DFT results

| formula | system | theory | average distance between the defect P and its 3 neighbouring Ge atoms in a supercell of 64 lattice sites sampled at a single k-point [Å] | average distance between the defect S and its 3 neighbouring Ge atoms in a supercell of 64 lattice sites sampled at a single k-point [Å] |
|---|---|---|---|---|
| Ge (germanium) | sulfur–phosphorus complex (S_Ge–P_Ge), exp. lattice, q = +1, C3v | DFT-HSE06 | 2.342 | 2.375 |